Computed values

Crystal & Symmetry & System & Theory & Result \\
\hline
CuCN & P6mm & - & SevenNet-l3i5+D3(BJ) (machine-learned potential) & average volume per atom 16 Å³ per atom \\
intermetallic LaTi$_2$In$_3$ & P4/mmm & in the unit cell of LaSc$_2$In$_3$ & HSE06 & DOS near E$_F$ (about ±0.2 eV) 0.565 states/eV per atom; spin polarization near E$_F$ -7.48 %; max. atomic spin moment m$_s$ 1.546 μB \\